{"formula": "orthorhombic PdSe2", "case": "start: HSE06, carriers: electrons", "xc": "G0W0@HSE06", "minimum eigenvalue of the G0W0 electron effective mass tensor [m0]": 0.31, "G₀W₀ conduction-band effective mass in the heavy-mass direction [m0]": 0.72, "assured G0W0 electron DOS effective mass [m0]": 1.02, "electron complexity factor (G0W0)": 4, "assured electron complexity factor (G0W0)": 4}
{"formula": "Na4CdP2", "sg": "Cc, #9", "case": "start: r²SCAN, carriers: electrons", "xc": "G0W0@r²SCAN", "minimum eigenvalue of the G0W0 electron effective mass tensor [m0]": 0.13, "G₀W₀ conduction-band effective mass in the heavy-mass direction [m0]": 0.14, "assured G0W0 electron DOS effective mass [m0]": 0.13, "electron complexity factor (G0W0)": 0.9, "assured electron complexity factor (G0W0)": 0.9}